| crystal | case | functional | remark | vibrational frequency of S in the fixed host (lowest of three modes) [cm⁻¹] | vibrational frequency of S in the fixed host (middle of three modes) [cm⁻¹] | vibrational frequency of S in the fixed host (highest of three modes) [cm⁻¹] |
|---|---|---|---|---|---|---|
| excess sulfur atom in a-W$_{2}$N | in one cell, at the most stable site, with nearby atoms W 2.35, W 2.37, W 2.47, W 2.49, W 2.53, N 2.62, N 2.66 Å away | r2SCAN | a most stable site has a host atom moved to another place, and a lower one may have been missed; a learned potential made the glass | 306 | 384 | 422 |